* Fr2KLaI6 (Fm-3m): r2SCAN+rVV10 calculated band gap 3.80 eV
* Hf2FeCoIr2Al2 (P-4m2): DFT-r2SCAN electrons per atom (filled shells, Ir 5d) 8.0, band centre from the Fermi level (filled shells, Ir 5d) -3.67 eV, electrons per atom (filled shells, Al 3p) 2.4, band centre from the Fermi level (filled shells, Al 3p) -3.87 eV